Computed values

r²SCAN+rVV10 predicts that a (123)-oriented surface of LiCu2PSe4 [I-4, #82] (remark: may be polar) has a surface energy of 0.5 J/m². DFT (r2SCAN) predicts that Y2Zn2S5 [C2/c] has a net moment of 0.0 μB per atom. r²SCAN, an upper bound predicts that SrHf2O5 [Amm2, #38] has a depth of the polar well of 4.2 meV per atom and a barrier to reversing the polarisation of 4.2 meV per atom. DFT (r2SCAN) predicts that Ti10Ge5N18 [Cm, #8] has a volume of 11 Å³ per atom. DFT (r2SCAN) predicts that a (01-13)-oriented surface of ZrCu2As2 [P-3m1, #164] has a work function of 4.5 eV. DFT (r2SCAN) gives BaSi2O5 [P21/c, #14] a net moment of 0.0 μB per atom. DFT (r2SCAN) predicts that Ni3PdPt6B [Cmcm, #63] has an energy of formation of -0.1 eV per atom. r²SCAN+rVV10 gives Bi5As11O23 [P1] a volume of 16 Å³ per atom. DFT (r2SCAN) predicts that CaN4 [Cmmm, #65] has an energy of formation of -0.3 eV per atom. DFT (r2SCAN) gives SrLaZnSbO6 [P21, #4] an energy of formation of -2.6 eV per atom. DFT (r2SCAN) predicts that BaSr5V2O8(AsO4)2 [P-1] has a volume of 14 Å³ per atom. DFT (r2SCAN) gives LuCuZnSe3 [R3m, #160] a computed band gap of 1.4 eV. DFT (r2SCAN) predicts that the (201) surface of AuCO3 [Cmcm] (remark: perhaps lowered by a distortion) has a surface energy of 0.1 J/m². DFT (r2SCAN) gives TaWB2 [P21/m, #11] an energy of formation of -0.6 eV per atom. r²SCAN+rVV10 predicts that BaCrP [P4/nmm, #129] has a volume of 28 Å³ per atom. DFT-PBEsol gives a (100)-oriented surface of Ti5Ga2 [P21/m, #11] a work function of 3.5 eV. DFT (r2SCAN) predicts that Mo5PtGe2 [I4/mcm] has a density of 11.09 g/cm³, a cohesive energy of 5.31 eV/atom and a states at Fermi level of 0.56 per eV per atom. DFT (r2SCAN) gives Mn10AlSi9N20 [P1, #1] a net moment of 0.0 μB per atom. r²SCAN+U predicts that K2Ni2Si2O7 [P-31m] has a net moment of 0.0 μB per atom. hybrid DFT (HSE06) gives Cu3Ti4TaO12 [P63/mcm] a computed band gap of 2.4 eV. r²SCAN+rVV10 gives Nd3AsTe3 [R3c] an energy of formation of -1.7 eV per atom. DFT (r2SCAN) predicts that He_i in CdTa2O6 [P42/mnm, #136] has a binding energy of one added He atom of -1.08 eV, a volume that one added He atom takes up of 1.5 Å³ and a change of the cell's net moment with one He atom added of 0.00 μB. DFT (r2SCAN) gives eta2-CuAl [C2/m] a net moment of 0.0 μB per atom. HSE06 with spin-orbit coupling predicts that zinc-blende BSb has an excess of the least direct gap over the band gap by HSE06 with spin-orbit coupling of 2.04 eV and a narrowing of HSE06's band gap by spin-orbit coupling of 0.11 eV. r²SCAN+rVV10 gives Hf3TeSe5 [P31m, #157] a shear modulus of 23 GPa and a Young's modulus of 56 GPa. r²SCAN+DMFT at 600 K with U = 13 eV, paramagnetic predicts that Sr2NiNbO6 [I4/m, #87] (u: 13.0, double counting: following, kelvin: 600) has a paramagnet's gap by DMFT of 0.0 eV, a paramagnet's largest lasting local moment along one axis by DMFT of 0.96 μB and a largest instantaneous local moment along one axis by DMFT of 1.39 μB. DFT (r2SCAN) predicts that TiZnGa2 [P4/mmm, #123] has a volume of 15 Å³ per atom. r²SCAN+rVV10 predicts that Li9MgIrPd7In6 [P2] has a bulk modulus of 88 GPa. r²SCAN+rVV10 gives Bi2CrV2WO14 [P-1, #2] a bulk modulus of 67 GPa. DFT (r2SCAN) gives Zr2TlB3 [P-3m1] a volume of 14 Å³ per atom. hybrid DFT (HSE06) gives LuZnAsO [P4/nmm, #129] a computed least direct gap of 1.70 eV, a computed band gap with spin-orbit coupling of 1.58 eV, a density of 8.18 g/cm³ and an energy above competing phases of 27 meV/atom. G0W0 from r²SCAN (with r²SCAN's spin-orbit coupling added) gives Ca3MgSnTe5 [R3m, #160] a computed least direct gap by G0W0 with spin-orbit coupling of 1.58 eV and a computed excess of the least direct gap over the band gap by G0W0 with spin-orbit coupling of 0.41 eV.